crystal	functional	result
Sb in Si(001) at +0.5% strain under Br at Δμ = −0.5 eV	VASP (PBE)	surface energy σ 0.797 J/m^2; clearing potential Δμ_clear -0.947 eV; averaged surface stress -0.0253 N/m; margin to a phase boundary 0.41 eV
Si in Ge(001) at +2% strain under I at Δμ = −0.12 eV	VASP (PBE)	surface energy σ 0.426 J/m^2; clearing potential Δμ_clear -0.601 eV; averaged surface stress -0.492 N/m; margin to a phase boundary 0.35 eV; segregation energy ΔE_seg -0.0990 eV